Computed values

According to DFT-PBE, tetragonal Ba2GdTaO6 has a calculated minimum direct energy gap of 3.40 eV.
At the r²SCANh level, Zn3MoN4 (I-42m) shows a calculated minimum direct energy gap of 2.83 eV, a ρ_calc of 6.01 g/cm3 and a signed distance to the hull of all other phases (positive above) of 14 meV per atom.
At the r²SCAN+U level, VO(AsO4) (P1) shows a calculated minimum direct energy gap of 2.68 eV.
At the DFT-PBE level, LuZrCl7 (P21/m) shows a calculated minimum direct energy gap of 3.80 eV.
According to DFT-HSE06, K35F39 (P-1) has a calculated minimum direct energy gap of 3.10 eV.
According to DFT-HSE06, BaCaCdP2 (Cmc21) has a calculated minimum direct energy gap of 1.74 eV.
At the DFT-HSE06 level, TaI4 (Cmc2_1) shows a calculated minimum direct energy gap of 1.18 eV.
At the DFT-HSE06 level, HgCd2O3 (C2/m) shows a calculated minimum direct energy gap of 1.23 eV.
At the r²SCAN+U level, NiAuF6 (R-3) shows a calculated minimum direct energy gap of 0.94 eV.
According to DFT-r2SCAN, La2SiO4(CN2) (P2_1/c) has a calculated minimum direct energy gap of 4.31 eV.
At the DFT-r2SCAN level, MgHgSiTe4 (I-4) (no spin) shows a calculated minimum direct energy gap of 1.08 eV.
At the DFT-HSE06 level, Cr(OH)2 (I4122) shows a calculated minimum direct energy gap of 3.74 eV.